DFT results

DFT (PBEsol) run on (101)-oriented alpha-cristobalite SiO₂ with 4.9 Q3 Si-OH surface sites per nm², band of the wag of NH2 bonded to Hf (one mode per cell) at the reacting site after the step O-HfBr3* + NH3 → O-HfBr2(NH2)* + HBr (earlier: HfBr4 binds at O-H and loses Br as HBr), supercell cross-section 1.6 nm² (remark: not checked against measurements; another conformer than in r2SCAN+rVV10; the product may have lower forms; less sure, as it couples to atoms that were held) finished: infrared intensity I_⊥ (per cell, field perpendicular to the surface plane) = 22 km/mol
DFT (PBEsol) run on β-Si3N4(0001) with 6.0 NH2 and 6.0 NH per nm², band of the scissor of BH2 bonded to B and N (2 modes per cell) at the reacting site after the step N-H* + B2H6 → N-B2H5* + H2, 1.5 nm² cell (remark: not checked against measurements; the product may have lower forms) finished: infrared intensity I_⊥ (per cell, field perpendicular to the surface plane) = 13 km/mol
rev-vdW-DF2 run on clean (100) face of silicon with p(2×2)-ordered buckled dimers, band of the rock of CH3 bonded to N (the 3rd highest in wavenumber of 3 such; 2 modes per cell) at the reacting site after the step SiMe3(NMe2) → SiMe3* + NMe2*, supercell cross-section 1.2 nm² (remark: not checked against measurements; the product may have lower forms) finished: infrared intensity I_⊥ (per cell, field perpendicular to the surface plane) = 0.4 km/mol